{"compound": "RuAg7", "space_group": "I4/mmm", "method": "MACE-MPA-0 (machine-learned potential)", "formation energy [eV/atom]": 0.24}
{"compound": "TaSe2 (tantalum(IV) selenide)", "space_group": "P-6m2, no. 187", "system": "+4.5% biaxial strain in the (0001) plane, other dimensions held", "method": "TASK", "N(E) within ~0.4 eV of E_F [states/eV per atom]": 0.659}
{"compound": "MnHgF2", "space_group": "C2/m, no. 12", "system": "+1% biaxial strain in the (001) plane", "method": "GW (G0W0@r2SCAN)", "computed VBM–CBM gap [eV]": 1.47}
{"compound": "Sb2SSeTe", "space_group": "C2/m", "system": "-3% biaxial strain in the (100) plane", "method": "vdW-DF2", "computed VBM–CBM gap [eV]": 0.22}
{"compound": "TaRhCo2", "space_group": "P4/mmm", "method": "revTPSS", "N(E) within ~0.2 eV of E_F [states/eV per atom]": 0.727, "average electron speed at the Fermi level [10⁵ m/s]": 3.309}
{"compound": "Cd2SiGeP3Sb", "space_group": "P1, no. 1", "method": "HSE06 hybrid DFT", "formation energy [eV/atom]": -0.12}
{"compound": "Mg2Hg4Se5S", "space_group": "P1, no. 1", "method": "HSE06 hybrid DFT", "formation energy [eV/atom]": -0.67}
{"compound": "Nb5Ir4Pd", "space_group": "P4/mmm, no. 123", "method": "r2SCAN meta-GGA", "formation energy [eV/atom]": -0.56}